First-principles data

Task: estimate the PBE result for a neutral Al vacancy in Ga2AlPAs2 (I-4m2) (under +2% of biaxial strain in the (001) plane (on the ordered crystal's own axes), 30-atom cell).
Answer: avg. 1NN radial relaxation around the defect (+ outward, − inward) -0.205 Å and maximum change in position of a host atom 0.205 Å

Q: What does PBEsol give for a neutral Sb vacancy (next to 2 Al and 2 Ga) in InGa2AlSb4 (Pmm2) (32-atom cell)?
A: The avg. 1NN radial relaxation around the defect (+ outward, − inward) is -0.434 Å and the maximum change in position of a host atom is 0.521 Å.